First-principles data

crystal	space group	case	method	remark	result	observed
AlGaS₂Se	Cm	-	MACE-MPA-0 (machine-learned potential)	-	volume 23.8 Å³/atom	-
Al₂In₃N₅	Imm2	-	WC	doubtful: it includes the strain energy of another functional's geometry	energy of formation -0.71 eV/atom	-
Ag₃AuNi₂	P4/mmm	-	rSCAN	-	net moment 0.11 μB/atom	-
Hg₂MgS₆Zn₃	Cm	-	DFT-PBEsol	-	volume 21.6 Å³/atom	-
Mg₂O₄Ti	C2/m	on the lattice of Mg2ZrO4	G0W0+BSE	-	binding energy of the lowest direct exciton 1.470 eV; energy of the lowest bright exciton 3.404 eV; refractive index at 589 nm with excitons 2.044	unstrained Mg2O4Ti (cubic, Fd-3m): refractive index = 1.959 (at 589 nm)
AlBr₂	C2/m	-	HSE06+D3	without LO-TO splitting	top optical phonon 482 cm-1	-
Ta2NbWC2	P3m1	-	DFT (r2SCAN)	-	lattice constant a 3.102 Å; lattice constant c 9.724 Å; density 13.58 g/cm³; mean distance to the nearest neighbour 2.166 Å	-
Bi₂Li₃Sc	P3̄m1	on the lattice of Li3TbBi2	DFT (r2SCAN)	-	density of states within about 0.2 eV of the Fermi level 0.122 states/eV per atom	-
Hf₂SSe₃	P3̄m1	-	DFT (r2SCAN)	-	mean electron mass 0.47 m_e	-
NbPt	P2/m	-	AM05	-	volume 15.9 Å³/atom	-
AgAl₆	C2/m	on the lattice of CuAl6	hybrid DFT (HSE06)	-	calculated band gap 0.00 eV	-
PdPtSTe₃	P3m1	-	rev-vdW-DF2	-	energy of formation -0.29 eV/atom	-
Au₅Sn	R32	+0.75% uniaxial strain along [0001]	hybrid DFT (HSE06)	-	lowest optical phonon at the zone centre (negative if imaginary) 36.85 cm⁻¹	-
LaYGaSi	Amm2	-	hybrid DFT (HSE06)	-	lowest optical phonon at the zone centre (negative if imaginary) 120.8 cm⁻¹	-
AgAuCo₄Hf₂	I4/mmm	-	PET-OMat-S (machine-learned potential)	-	bulk modulus 166 GPa	-
CaInMgZn₂	I4̄m2	on the lattice of CaMgZn2Al	DFT-PBEsol	-	lowest optical phonon at the zone centre (negative if imaginary) 95.47 cm⁻¹	-
AlNi₂Sr	R3̄m	-	PBEsol+DMFT	-	largest lasting moment of a d shell in the paramagnet 0.059 μB; largest instantaneous moment of a d shell 0.934 μB; mass enhancement of the quasiparticles 1.240	-
CSi₂Sn	R3m	-	SevenNet-l3i5 (machine-learned potential)	-	volume 17.8 Å³/atom	-
Cl₄FrK₃	Cmmm	-	HISS+SOC	doubtful	hole mass (harmonic mean over directions) 1.865 m_e	-
AuNiSb₂	P3̄m1	-	r2SCAN+rVV10	-	energy of formation -0.14 eV/atom	-
AlF₆La	Fm3̄m	-	GW (G0W0 from HSE06)	-	calculated smallest direct gap 11.46 eV	-
OScZr₃	Pm3̄m	-	DFT-PBEsol	-	bulk modulus 125 GPa	-
CaScAu2Ga2	P-3m1	-	hybrid DFT (HSE06)	-	lowest optical phonon at the zone centre (negative if imaginary) 64.70 cm⁻¹	-
PRbZn	P6₃/mmc	-	r2SCANh	-	calculated band gap 1.59 eV	-
C₄NbTaTi₂	P2/m	-	DFT-PBEsol	-	volume 10.5 Å³/atom	-
MgSr₂Zn	Fm3̄m	-	DFT-PBEsol	-	elastic Debye temperature 214.2 K	-
Ba2GaVO6	Fm-3m	-	DFT-PBEsol	-	bulk modulus 169 GPa	-
PtTe	Cmcm	-	HISS+SOC	-	density of states within about 0.2 eV of the Fermi level 0.307 states/eV per atom; mean Fermi velocity 9.629 10⁵ m/s	-
Al₅CuRh₂	Pm	-	DFT (LDA)	doubtful: it includes the strain energy of another functional's geometry	energy of formation -0.56 eV/atom	-
KLuO₂	P6₃/mmc	-	SevenNet-0 (machine-learned potential)	-	energy of formation -2.87 eV/atom	-
Ag₂Mo₂RhRu₃	Amm2	on the lattice of Mo2Ru3Ir2Rh	DFT-PBEsol	-	electron-phonon coupling constant λ 0.395; electrons' mean free path at 300 K 6.013 nm	-
As₄Ge₃	P6₃/m	-	DFT-PBEsol	-	density of states within about 0.4 eV of the Fermi level 0.261 states/eV per atom	-